Computed values

GeO₂ (germanium(IV) oxide) (Cc, no. 9), (010) facet, 13.4 Å film
functional: mTASK
remark: doubtful: the cells may differ in a second way, such as a distortion that only some of them made, so their differences needn't come from the stated change
electron affinity χ: 3.48 eV

Rb2LiRhH6 (P-3m1), (11-20) surface, 11.8 Å film
functional: DFT (r2SCAN)
electron affinity χ: 1.26 eV